DFT results

Formula	System	Functional	Remark	ΔrG(25 °C) [kJ/mol]
aqueous reaction with reactants H2O2 and GeH(OH)2(GeH3) and products H2O and Ge(OH)3(GeH3)	pure water as a continuum only, non-dissociated solutes at 1 mol/L	LC-ωPBE-D3(BJ)/SMD//B3LYP-D4	checked against only a few measurements	-384.0
H2O2 + Al(OH)2(OAlF2(H2O))(H2O) → AlF2(OOH)(H2O) + Al(OH)3(H2O) in aqueous solution	pure water as a continuum only, non-dissociated solutes at 1 mol/L	r2SCAN-D4/SMD//B3LYP-D4	checked against only a few measurements	58.9
aqueous reaction with reactants H2O2 and GeH2(OH)(GeH3) and products H2O and GeH2(OH)(OGeH3)	pure water as a continuum only, non-dissociated solutes at 1 mol/L	r2SCAN-D4/SMD//B3LYP-D4	checked against only a few measurements	-364.3
aqueous reaction with reactants SiH2(CH3)(SiH2OH) and HF and products SiH3(CH3) and SiH2F(OH)	pure water as a continuum only, non-dissociated solutes at 1 mol/L	ωB97M-V/C-PCM//B3LYP-D4	checked against only a few measurements	-158.3
the aqueous reaction SiF3(CH2SiH3) + H2O → SiH3(CH3) + SiF3(OH)	undissociated molecules at 1 mol/L in pure water, no explicit solvent	PBE0-D3(BJ)/SMD//B3LYP-D4	checked against only a few measurements	-76.3
aqueous reaction with reactants NH3 and GeH2(GeH3)2 and products H2 and GeH(NH2)(GeH3)2	pure water as a continuum only, non-dissociated solutes at 1 mol/L	PBE0-D3(BJ)/SMD//B3LYP-D4	checked against only a few measurements	36.5
aqueous reaction with reactants CH3C(O)OOH and GeH2(OH)(GeH3) and products CH3COOH and GeH(OH)2(GeH3)	pure water as a continuum only, non-dissociated solutes at 1 mol/L	DLPNO-CCSD(T)/CBS//B3LYP-D4 plus ωB97M-V/SMD solvation	checked against only a few measurements	-389.1
aqueous reaction with reactants H2O2 and Ge(OH)2(SiH3)2 and products H2O and Ge(OH)2(SiH3)(OSiH3)	pure water as a continuum only, non-dissociated solutes at 1 mol/L	ωB97M-V/C-PCM//B3LYP-D4	checked against only a few measurements	-457.1
H2SO4 + In(OH)2(PH2)(H2O) → S(O)2(OH)(OIn(OH)2(H2O)) + PH3 in water	pure water as a continuum only, non-dissociated solutes at 1 mol/L	r2SCAN-D4/SMD//B3LYP-D4	checked against only a few measurements	-59.1
aqueous reaction H10N6Si4 (SMILES N1[SiH]2N[SiH]3N[SiH]1N[SiH](N2)N3) + H3PO4 → H13N6O4PSi4 (SMILES N[SiH]1N[SiH]2N[SiH](N1)N[SiH](OP(=O)(O)O)N2)	pure water as a continuum only, non-dissociated solutes at 1 mol/L	DLPNO-CCSD(T)/CBS//B3LYP-D4 plus ωB97M-V/SMD solvation	checked against only a few measurements	-131.8
forward reaction of the aqueous equilibrium H2O2 + [In(OH)3(NH2)]⁻ ⇌ NH3 + [In(OH)3(OOH)]⁻	pure water as a continuum only, non-dissociated solutes at 1 mol/L	ωB97M-V/C-PCM//B3LYP-D4	checked against only a few measurements	-44.7
HBr + Ta(O)(OH)2(OTa(O)(OH)2) → Ta(O)Br(OH)2 + Ta(O)(OH)3 (in water)	pure water as a continuum only, non-dissociated solutes at 1 mol/L	LC-ωPBE-D3(BJ)/SMD//B3LYP-D4	checked against only a few measurements	-4.4